Calculated properties

formula & symmetry & system & method & remark & result \\
\hline
ordered MgTe$_{0.75}$Se$_{0.25}$ & P$\bar{4}$m2 & - & r²SCAN & - & volume 32 Å³/atom \\
ordered In$_{0.5}$Ga$_{0.5}$N & I$\bar{4}$2d & - & r²SCANh & - & electronic permittivity 6.29; lowest optical vibration at Γ 145 cm⁻¹; highest vibration at Γ, with the longitudinal shift 689 cm⁻¹ \\
Ca1 La1 Mn1 O6 Ta1 & Pc & - & r²SCAN & - & shear modulus 65 GPa; Young's modulus 171 GPa \\
Cd2 In9 Na3 & Immm & - & r²SCAN+rVV10 & - & net magnetic moment 0.0 μB/atom \\
SrZrN2 & P4/nmm & (001) surface & r²SCAN+rVV10 & - & ionization energy 2.8 eV \\
Gd1 K1 S2 & R$\bar{3}$m & temperature: 300 & HSE06 & - & share of the heat-carrying phonons' scattering that is by four-phonon collisions at 300 K by the Boltzmann equation in HSE06 7.7 %; free path beyond which half of the heat is carried at 300 K by the Boltzmann equation in HSE06 20.9 nm \\
Zr3NbC & C2/m & - & r²SCAN & - & volume 19 Å³/atom \\
Na3CuO2 & P42/mnm & (110) surface & r²SCAN & - & surface energy 0.4 J/m2 \\
ordered Mg$_{0.25}$Hg$_{0.5}$Zn$_{0.25}$S & I$\bar{4}$ & - & r²SCAN+rVV10 & - & lattice thermal conductivity in its best direction at 300 K by the Boltzmann equation in r2SCAN 0.87 W/(m K) \\
Sr2Ta15O32 & R-3 & - & r²SCAN & - & density 9.18 g/cm³; energy above competing phases 4 meV/atom; cohesive energy 7.35 eV/atom; states at Fermi level 0.20 per eV per atom \\
Ga1 Pt1 Sm1 & Pnma & - & PBEsol with the coupling to phonons & - & Sommerfeld coefficient γ 5.92 mJ/(mol K²) \\
Dy1 N1 O4 & Aem2 & - & Boltzmann equation in the hybrid HSE06+D3 & relaxed again to an a axis 12% shorter than its try's & mean width of the phonons, as a share of their frequency, at 300 K by the Boltzmann equation in HSE06 10.90 % \\